{"formula": "TaRuO4", "sg": "I41md", "case": "metal: Li", "xc": "r²SCAN", "cathodic limit vs. Li [V]": 3.13, "specific capacity for the first step of reduction by lithium [mAh/g]": 26}